With DFT-r2SCAN, we obtain for an O atom (bonded to 3 In and 1 Ga; 3.12 Å from the defect) at an O vacancy holding one H (charge -1; as H on metal; the missing O was bonded to 3 In and 1 Zn; nearest metals Ga at 1.7 Å, In at 1.7 Å, In at 2.5 Å, In at 2.9 Å and Zn at 3.2 Å) in a-In–Ga–Zn–O with cation ratio In:Ga:Zn = 4:1:1 (remark: such values missed their lab check; a learned potential made the glass; metals trap two of the electrons, and in HSE06 such forms are almost never as stable as charge +1; the sign means little, as η is near 1) a quadrupole coupling C_Q of ¹⁷O of 2.54 MHz and a field-gradient asymmetry η of 0.97.